The B_i–S_Cu defect pair in Cu (Fm-3m) (supercell, N_sites = 108) was studied in RPBE on rescaled r2SCAN geometries (remark: not checked against measurements; the lone B has another site of nearly the same energy; only an order of magnitude, with no vibrational entropy), where its log10 of the equilibrium association constant K = [XY]/([X][Y]) in dilute solution at 100 °C (pair and free-solute concentrations per host atom) equals 7.0 and its log10 of the equilibrium association constant K = [XY]/([X][Y]) in dilute solution at 400 °C (pair and free-solute concentrations per host atom) equals 4.2. Within PBEsol on rescaled r2SCAN geometries, the N_i-S_Al defect pair (S off-center) in Al (Fm-3m) (supercell, N_sites = 108) (remark: not checked against measurements; takes r2SCAN's k-mesh correction, which is too large for this functional; may include binding to the vacancy beside S; only an order of magnitude, with no vibrational entropy) is found to have a log10 of the equilibrium association constant K = [XY]/([X][Y]) in dilute solution at 100 °C (pair and free-solute concentrations per host atom) of 5.2 and a log10 of the equilibrium association constant K = [XY]/([X][Y]) in dilute solution at 400 °C (pair and free-solute concentrations per host atom) of 3.0. Within PBEsol on rescaled r2SCAN geometries, the defect pair of aluminum and off-center oxygen, each replacing one iridium atom, in Ir (Fm-3m) (supercell, N_sites = 108) (remark: not checked against measurements; may include binding to the vacancy beside O; only an order of magnitude, with no vibrational entropy) is found to have a log10 of the equilibrium association constant K = [XY]/([X][Y]) in dilute solution at 100 °C (pair and free-solute concentrations per host atom) of 12.1 and a log10 of the equilibrium association constant K = [XY]/([X][Y]) in dilute solution at 400 °C (pair and free-solute concentrations per host atom) of 6.9. Within PBEsol on rescaled r2SCAN geometries, the C-H pair (interstitial C and interstitial H) in CuAl2 (I4/mcm) (θ phase structure, 96-site supercell) (remark: not checked against measurements; only an order of magnitude, with no vibrational entropy) is found to have a log10 of the equilibrium association constant K = [XY]/([X][Y]) in dilute solution at 100 °C (pair and free-solute concentrations per host atom) of 3.0 and a log10 of the equilibrium association constant K = [XY]/([X][Y]) in dilute solution at 400 °C (pair and free-solute concentrations per host atom) of 2.3.